First-principles data

According to PET-OMAD-S (machine-learned potential), tetragonal Hf2ZrNbO8 (P-4m2) (-1% biaxial strain in the (110) plane) has a mean atomic volume of 10.6 Å³ per atom. At the GGA-PBE level, tetragonal Ag2PbGeSe4 (I-4) shows a mean atomic volume of 29.7 Å³ per atom.